Calculated properties

In2AlP2As (P-3m1) by PET-OMAD-S (machine-learned potential) -> C44 48.23 GPa, Poisson's ratio from the Hill-averaged bulk and shear moduli 0.297, polycrystalline longitudinal sound velocity 4.826 km s⁻¹, transverse acoustic velocity v_T in polycrystalline form 2.591 km s⁻¹, elastic Debye temperature θ_D 320.0 K
trigonal Ca₃S₂Se (P3̄m1) by PET-MAD-S 1.6 (machine-learned potential) -> C44 44.99 GPa, Poisson's ratio from the Hill-averaged bulk and shear moduli 0.220, polycrystalline longitudinal sound velocity 5.995 km s⁻¹, transverse acoustic velocity v_T in polycrystalline form 3.591 km s⁻¹, elastic Debye temperature θ_D 409.0 K